DFT results

compound	symmetry	case	method	work function Φ [eV]
HfZr2Si	P4_2/n, #86	(310) face	r2SCAN	3.5